compound; symmetry; functional; result
La₂Cu; P3̄m1; PET-OMat-S (machine-learned potential); "elastic constant C44 15.66 GPa; Poisson's ratio (Hill average) 0.389; longitudinal speed of sound in a polycrystal 2.617 km/s; transverse speed of sound in a polycrystal 1.115 km/s; elastic Debye temperature 120.2 K"
In₄Al₄SbAs₇; R3m; PET-MAD-S 1.6 (machine-learned potential); "elastic constant C44 27.25 GPa; Poisson's ratio (Hill average) 0.286; Vickers hardness (empirical estimate) 4.539 GPa; longitudinal speed of sound in a polycrystal 4.577 km/s; transverse speed of sound in a polycrystal 2.505 km/s; elastic Debye temperature 279.7 K"
CdHgZn2Se4; P3m1; Stillinger-Weber (force field); "elastic constant C44 21.47 GPa; Poisson's ratio (Hill average) 0.307; longitudinal speed of sound in a polycrystal 3.899 km/s; transverse speed of sound in a polycrystal 2.059 km/s; elastic Debye temperature 233.8 K"
SrTiSb; I4/mmm; MACE-MPA-0 (machine-learned potential); "elastic constant C44 29.51 GPa; Poisson's ratio (Hill average) 0.226; longitudinal speed of sound in a polycrystal 3.800 km/s; transverse speed of sound in a polycrystal 2.262 km/s; elastic Debye temperature 246.6 K"
Cs3Sc2AlSb3H3; R3; PET-MAD-S 1.6+D3(BJ) (machine-learned potential); "elastic constant C44 14.37 GPa; Poisson's ratio (Hill average) 0.259; longitudinal speed of sound in a polycrystal 3.332 km/s; transverse speed of sound in a polycrystal 1.901 km/s; elastic Debye temperature 200.4 K"
RbCO₃; R3̄c; LDA; "elastic constant C44 9.40 GPa; Poisson's ratio (Hill average) 0.364; longitudinal speed of sound in a polycrystal 2.994 km/s; transverse speed of sound in a polycrystal 1.385 km/s; elastic Debye temperature 176.3 K"
MgIrAgIn; F4̄3m; HSE06; "elastic constant C44 74.37 GPa; Poisson's ratio (Hill average) 0.375"
Ti₄C₂SbTe; P6̄m2; PBEsol; "elastic constant C44 109.3 GPa; Poisson's ratio (Hill average) 0.276; longitudinal speed of sound in a polycrystal 6.250 km/s; transverse speed of sound in a polycrystal 3.474 km/s; elastic Debye temperature 471.2 K"
Hg₃Zn₂Te₅; R3m; PET-MAD-S 1.6 (machine-learned potential); "elastic constant C44 13.80 GPa; Poisson's ratio (Hill average) 0.332; longitudinal speed of sound in a polycrystal 3.001 km/s; transverse speed of sound in a polycrystal 1.504 km/s; elastic Debye temperature 157.1 K"
Mg₃CuGa₃Ge₂; P6̄2m; MACE-MPA-0 (machine-learned potential); "elastic constant C44 22.67 GPa; Poisson's ratio (Hill average) 0.354; longitudinal speed of sound in a polycrystal 4.070 km/s; transverse speed of sound in a polycrystal 1.936 km/s; elastic Debye temperature 247.5 K"
LaPd2Al; R-3m; PET-OMat-S (machine-learned potential); "elastic constant C44 22.90 GPa; Poisson's ratio (Hill average) 0.350; longitudinal speed of sound in a polycrystal 3.967 km/s; transverse speed of sound in a polycrystal 1.907 km/s; elastic Debye temperature 231.1 K"
CdHg₂S₃; I4̄m2; LDA; "elastic constant C44 25.41 GPa; Poisson's ratio (Hill average) 0.385; longitudinal speed of sound in a polycrystal 3.603 km/s; transverse speed of sound in a polycrystal 1.556 km/s; elastic Debye temperature 180.5 K"
BaLaSi₂Ge₂; P3̄m1; PET-OMat-S (machine-learned potential); "elastic constant C44 40.17 GPa; Poisson's ratio (Hill average) 0.319; longitudinal speed of sound in a polycrystal 3.909 km/s; transverse speed of sound in a polycrystal 2.014 km/s; elastic Debye temperature 229.2 K"
Al₂B₆N₅P₃; P3m1; PBEsol; "elastic constant C44 114.7 GPa; Poisson's ratio (Hill average) 0.232; longitudinal speed of sound in a polycrystal 11.15 km/s; transverse speed of sound in a polycrystal 6.587 km/s; elastic Debye temperature 1035 K"
CuHg₂GaS₄; I4̄2m; PBEsol; "elastic constant C44 31.84 GPa; highest zone-centre vibration of the computed cell 315.4 cm⁻¹; Poisson's ratio (Hill average) 0.353; longitudinal speed of sound in a polycrystal 4.013 km/s; transverse speed of sound in a polycrystal 1.914 km/s; elastic Debye temperature 230.3 K"
RbGaGe; P63/mmc; PBEsol; "elastic constant C44 12.53 GPa; Poisson's ratio (Hill average) 0.207; longitudinal speed of sound in a polycrystal 3.795 km/s; transverse speed of sound in a polycrystal 2.306 km/s; elastic Debye temperature 245.9 K"
YHf₂B₆; P6/mmm; PET-OMat-S (machine-learned potential); "elastic constant C44 228.8 GPa; Poisson's ratio (Hill average) 0.111; longitudinal speed of sound in a polycrystal 7.482 km/s; transverse speed of sound in a polycrystal 4.948 km/s; elastic Debye temperature 734.0 K"
CsHgInF6; P312; PET-MAD-S 1.6 (machine-learned potential); "elastic constant C44 10.19 GPa; Poisson's ratio (Hill average) 0.376; longitudinal speed of sound in a polycrystal 2.747 km/s; transverse speed of sound in a polycrystal 1.223 km/s; elastic Debye temperature 147.7 K"
Hf₂TiAg; P4/mmm; PET-MAD-S 1.6 (machine-learned potential); "elastic constant C44 68.73 GPa; Poisson's ratio (Hill average) 0.346; longitudinal speed of sound in a polycrystal 3.779 km/s; transverse speed of sound in a polycrystal 1.834 km/s; elastic Debye temperature 227.4 K"
Lu₃Ni₂Au; P4/mmm; MACE-MPA-0 (machine-learned potential); "elastic constant C44 28.94 GPa; Poisson's ratio (Hill average) 0.320; longitudinal speed of sound in a polycrystal 3.344 km/s; transverse speed of sound in a polycrystal 1.720 km/s; elastic Debye temperature 213.2 K"
ScHfAu4; P4/mmm; PET-MAD-S 1.6 (machine-learned potential); "elastic constant C44 51.31 GPa; Poisson's ratio (Hill average) 0.352"
Co2PtNi; I4/mmm; PET-OMat-S (machine-learned potential); "elastic constant C44 118.3 GPa; Poisson's ratio (Hill average) 0.262; longitudinal speed of sound in a polycrystal 4.803 km/s; transverse speed of sound in a polycrystal 2.727 km/s; elastic Debye temperature 392.5 K"
Sr₂SCl₂; R3̄m; PET-OMAD-S+D3(BJ) (machine-learned potential); "elastic constant C44 13.86 GPa; Poisson's ratio (Hill average) 0.278"
BaZnGa₃; I4mm; PET-OMat-S (machine-learned potential); "elastic constant C44 30.49 GPa; Poisson's ratio (Hill average) 0.240; longitudinal speed of sound in a polycrystal 3.614 km/s; transverse speed of sound in a polycrystal 2.114 km/s; elastic Debye temperature 245.1 K"
CsKIn₂Pb₂; P4mm; SOGGA; "elastic constant C44 5.28 GPa; Poisson's ratio (Hill average) 0.283; longitudinal speed of sound in a polycrystal 2.096 km/s; transverse speed of sound in a polycrystal 1.153 km/s; elastic Debye temperature 115.5 K"
ZrAgGa; I4mm; MACE-MPA-0 (machine-learned potential); "elastic constant C44 58.86 GPa; Poisson's ratio (Hill average) 0.335; longitudinal speed of sound in a polycrystal 4.321 km/s; transverse speed of sound in a polycrystal 2.155 km/s; elastic Debye temperature 272.8 K"
BeCd₃Se₄; I4̄2m; PET-OMAD-S (machine-learned potential); "elastic constant C44 29.25 GPa; Poisson's ratio (Hill average) 0.332; longitudinal speed of sound in a polycrystal 3.919 km/s; transverse speed of sound in a polycrystal 1.966 km/s; elastic Debye temperature 225.3 K"
In₅GaP₅As; P3m1; PET-OMat-S (machine-learned potential); "elastic constant C44 27.57 GPa; Poisson's ratio (Hill average) 0.272; Vickers hardness (empirical estimate) 4.719 GPa; longitudinal speed of sound in a polycrystal 4.633 km/s; transverse speed of sound in a polycrystal 2.594 km/s; elastic Debye temperature 290.1 K"
L12 AuNi₃; -; HISS; "elastic constant C44 155.7 GPa; largest spin moment on one atom 0.894 μB; Poisson's ratio (Hill average) 0.138; longitudinal speed of sound in a polycrystal 5.397 km/s; transverse speed of sound in a polycrystal 3.499 km/s; elastic Debye temperature 491.4 K"
Pb₃HgS₄; P4/mmm; HISS; "elastic constant C44 19.77 GPa; Poisson's ratio (Hill average) 0.280; longitudinal speed of sound in a polycrystal 3.515 km/s; transverse speed of sound in a polycrystal 1.943 km/s; elastic Debye temperature 220.0 K"
BaAg2Sn3; P6/mmm; PET-OMat-S (machine-learned potential); "elastic constant C44 13.33 GPa; Poisson's ratio (Hill average) 0.311; longitudinal speed of sound in a polycrystal 3.203 km/s; transverse speed of sound in a polycrystal 1.677 km/s; elastic Debye temperature 184.4 K"
W₃VC₄; P6̄m2; PET-OMat-S (machine-learned potential); "elastic constant C44 198.4 GPa; Poisson's ratio (Hill average) 0.233; longitudinal speed of sound in a polycrystal 7.092 km/s; transverse speed of sound in a polycrystal 4.187 km/s; elastic Debye temperature 635.4 K"